crystal  symmetry  case  theory  result  experimental value
tetragonal bismuth(III) oxychloride  -  -  r²SCAN+rVV10  formation energy -1.5 eV per atom  formation enthalpy = -87.3 kcal/mol (298 K)
cubic perovskite strontium metasilicate  -  B incorporated on the Si sublattice  r²SCAN, against HSE06's band edges  defect's deepest level, from the nearer band edge 1.12 eV; defect's acceptor level, above the valence-band top 1.12 eV  -
Ga1 Gd3 O1  No. 221  -  r²SCAN+rVV10  bulk modulus 89 GPa  -
Sc8In7IrF48  R-3  -  r²SCAN  volume 15 Å³ per atom  -
N40 Nb32 O1  No. 8  spin-paired calculation  r²SCAN  density 7.24 g/cm³; cohesive energy 6.70 eV/atom; states at Fermi level 0.19 per eV per atom  -
P8 S15 Se8 Te1 Zn8  No. 1  -  HSE  computed band gap 2.5 eV  -
zinc-blende magnesium telluride  -  -  NEVPT2  energy of Co²⁺'s ⁴T1(F) band 0.65 eV; energy of Co²⁺'s ⁴T1(P) band 2.25 eV  -
MnWO4  P2/c  -  HSE  computed least direct gap 3.18 eV  -